SiGe (F-43m) with Sb on 3.7% of the Ge sites (8.7×10²⁰ cm⁻³), ordered alloy, periodic array of neutral dopants, at the undoped r2SCAN lattice, no spin-orbit coupling; TASK on r2SCAN geometries (remark: not checked against measurements); impurity scattering potential for electrons (rms matrix element times cell volume) at q = 1.07 Å⁻¹ and 0.12 eV from the conduction band edge 25 eV Å³
N on O's site in amorphous In-Ga-Zn oxide (In:Ga:Zn = 2:1:2), charge 0, with N bonded to Zn at 1.98 Å, In at 2.10 Å, In at 2.22 Å, In at 2.32 Å; r2SCAN (remark: a learned potential made the glass); q_Bader of that N -1.21 e